We ran r2SCAN on Ta$_2$Nb$_4$Au$_3$C$_3$ in C2/c and found that its 5d-projected local density of states at the Fermi level per eV per tantalum atom is 0.67, its 4d-projected local density of states at the Fermi level per eV per niobium atom is 0.76, its 5d-projected local density of states at the Fermi level per eV per gold atom is 0.16 and its 2p-projected local density of states at the Fermi level per eV per carbon atom is 0.087.
We ran r2SCAN on LuCoSi in Pnma and found that its 5d-projected local density of states at the Fermi level per eV per lutetium atom is 0.49, its 4f-projected local density of states at the Fermi level per eV per lutetium atom is 0.005, its 3d-projected local density of states at the Fermi level per eV per cobalt atom is 0.73 and its 3p-projected local density of states at the Fermi level per eV per silicon atom is 0.35.
We ran r2SCAN on BaMg$_2$Si$_2$ in I4/mmm and found that its 5d-projected local density of states at the Fermi level per eV per barium atom is 0.24 and its 3p-projected local density of states at the Fermi level per eV per silicon atom is 0.19.
We ran r2SCAN on Zr6C5O in C2/m and found that its 4d-projected local density of states at the Fermi level per eV per zirconium atom is 0.29, its 2p-projected local density of states at the Fermi level per eV per carbon atom is 0.12 and its 2p-projected local density of states at the Fermi level per eV per oxygen atom is 0.085.
When Mg$_4$Au$_3$ in R$\bar{3}$m is calculated with r2SCAN, the 5d-projected local density of states at the Fermi level per eV per gold atom is 0.034.
When W$_2$CrB$_2$ in P4/mbm is calculated with r2SCAN, the 5d-projected local density of states at the Fermi level per eV per tungsten atom is 0.50, the 3d-projected local density of states at the Fermi level per eV per chromium atom is 1.16 and the 2p-projected local density of states at the Fermi level per eV per boron atom is 0.070.
When Mn$_6$RuRh in P4/mmm is calculated with r2SCAN, the 3d-projected local density of states at the Fermi level per eV per manganese atom is 0.33, the 4d-projected local density of states at the Fermi level per eV per ruthenium atom is 0.38 and the 4d-projected local density of states at the Fermi level per eV per rhodium atom is 0.24.
We ran r2SCAN on La8Zn2Ga in C2/m and found that its 5d-projected local density of states at the Fermi level per eV per lanthanum atom is 0.97, its 4f-projected local density of states at the Fermi level per eV per lanthanum atom is 0.12, its 3d-projected local density of states at the Fermi level per eV per zinc atom is 0.015, its 4s-projected local density of states at the Fermi level per eV per gallium atom is 0.043 and its 4p-projected local density of states at the Fermi level per eV per gallium atom is 0.33.
When Zr$_5$Mn$_4$Rh in P4/mmm is calculated with r2SCAN, the 4d-projected local density of states at the Fermi level per eV per zirconium atom is 0.79, the 3d-projected local density of states at the Fermi level per eV per manganese atom is 0.81 and the 4d-projected local density of states at the Fermi level per eV per rhodium atom is 0.47.
When CuGa$_3$Cr$_8$Se$_{16}$ in P$\bar{4}$m2 is calculated with r2SCAN, the 3d-projected local density of states at the Fermi level per eV per copper atom is 0.058, the 4s-projected local density of states at the Fermi level per eV per gallium atom is 0.12, the 4p-projected local density of states at the Fermi level per eV per gallium atom is 0.12, the 3d-projected local density of states at the Fermi level per eV per chromium atom is 0.45 and the 4p-projected local density of states at the Fermi level per eV per selenium atom is 0.098.
We ran r2SCAN on ordered Hf$_{0.5}$Ti$_{0.5}$Ga in I4$_1$md and found that its 5d-projected local density of states at the Fermi level per eV per hafnium atom is 0.45, its 3d-projected local density of states at the Fermi level per eV per titanium atom is 0.76, its 4s-projected local density of states at the Fermi level per eV per gallium atom is 0.002 and its 4p-projected local density of states at the Fermi level per eV per gallium atom is 0.082.
When V$_6$RuIr in Amm2 is calculated with r2SCAN, the 3d-projected local density of states at the Fermi level per eV per vanadium atom is 0.57, the 4d-projected local density of states at the Fermi level per eV per ruthenium atom is 0.30 and the 5d-projected local density of states at the Fermi level per eV per iridium atom is 0.24.
We ran r²SCAN+U on Na$_4$ZnCr$_3$O$_8$ in R$\bar{3}$m and found that its 3d-projected local density of states at the Fermi level per eV per zinc atom is 0.15, its 3d-projected local density of states at the Fermi level per eV per chromium atom is 0.89 and its 2p-projected local density of states at the Fermi level per eV per oxygen atom is 0.29.
We ran r2SCAN on CaNiPtSi$_2$ in I$\bar{4}$m2 and found that its 3d-projected local density of states at the Fermi level per eV per calcium atom is 0.35, its 3d-projected local density of states at the Fermi level per eV per nickel atom is 0.79, its 5d-projected local density of states at the Fermi level per eV per platinum atom is 0.44 and its 3p-projected local density of states at the Fermi level per eV per silicon atom is 0.40.
We ran r2SCAN on YWB3 in P21/m and found that its 4d-projected local density of states at the Fermi level per eV per yttrium atom is 0.29, its 5d-projected local density of states at the Fermi level per eV per tungsten atom is 0.52 and its 2p-projected local density of states at the Fermi level per eV per boron atom is 0.073.
We ran r2SCAN on LaAl in Pbcm and found that its 5d-projected local density of states at the Fermi level per eV per lanthanum atom is 0.37, its 4f-projected local density of states at the Fermi level per eV per lanthanum atom is 0.045 and its 3p-projected local density of states at the Fermi level per eV per aluminum atom is 0.13.
When Ag$_5$Au$_6$Zn in Cmmm is calculated with r2SCAN, the 4d-projected local density of states at the Fermi level per eV per silver atom is 0.042, the 5d-projected local density of states at the Fermi level per eV per gold atom is 0.089 and the 3d-projected local density of states at the Fermi level per eV per zinc atom is 0.004.
When CrRh$_6$Ir$_2$ in C2/m is calculated with r2SCAN, the 3d-projected local density of states at the Fermi level per eV per chromium atom is 0.77, the 4d-projected local density of states at the Fermi level per eV per rhodium atom is 1.07 and the 5d-projected local density of states at the Fermi level per eV per iridium atom is 0.97.
We ran r2SCAN on lithium iron arsenide in P4/nmm and found that its 3d-projected local density of states at the Fermi level per eV per iron atom is 0.14, its 4s-projected local density of states at the Fermi level per eV per arsenic atom is 0.003 and its 4p-projected local density of states at the Fermi level per eV per arsenic atom is 0.051.
When V$_3$MnRu$_4$ in R$\bar{3}$m is calculated with r2SCAN, the 3d-projected local density of states at the Fermi level per eV per vanadium atom is 0.97, the 3d-projected local density of states at the Fermi level per eV per manganese atom is 0.18 and the 4d-projected local density of states at the Fermi level per eV per ruthenium atom is 0.29.
We ran r2SCAN on YAu$_2$Zn$_2$Ga in P$\bar{3}$m1 and found that its 4d-projected local density of states at the Fermi level per eV per yttrium atom is 0.81, its 5d-projected local density of states at the Fermi level per eV per gold atom is 0.081, its 3d-projected local density of states at the Fermi level per eV per zinc atom is 0.008, its 4s-projected local density of states at the Fermi level per eV per gallium atom is 0.062 and its 4p-projected local density of states at the Fermi level per eV per gallium atom is 0.37.
When ordered Ta$_{0.5}$Nb$_{0.5}$Sn$_2$ in I4/mcm is calculated with r2SCAN, the 5d-projected local density of states at the Fermi level per eV per tantalum atom is 0.90, the 4d-projected local density of states at the Fermi level per eV per niobium atom is 0.60, the 5s-projected local density of states at the Fermi level per eV per tin atom is 0.025 and the 5p-projected local density of states at the Fermi level per eV per tin atom is 0.22.
We ran r2SCAN on Sr$_3$In$_3$Ga$_8$ in Immm and found that its 4d-projected local density of states at the Fermi level per eV per strontium atom is 0.28, its 5s-projected local density of states at the Fermi level per eV per indium atom is 0.11, its 5p-projected local density of states at the Fermi level per eV per indium atom is 0.25, its 4s-projected local density of states at the Fermi level per eV per gallium atom is 0.052 and its 4p-projected local density of states at the Fermi level per eV per gallium atom is 0.23.
We ran r2SCAN on Cu$_4$AgSb in F$\bar{4}$3m and found that its 3d-projected local density of states at the Fermi level per eV per copper atom is 0.048, its 4d-projected local density of states at the Fermi level per eV per silver atom is 0.027, its 5s-projected local density of states at the Fermi level per eV per antimony atom is 0.012 and its 5p-projected local density of states at the Fermi level per eV per antimony atom is 0.21.